With r²SCAN+rVV10, we obtain for rhombohedral AuFr3Se2 (No. 167) a formation energy of -1.06 eV/atom.
Calculations on monoclinic Cs2P3Se6 (No. 14) with r²SCAN+rVV10 yield a formation energy of -0.63 eV/atom.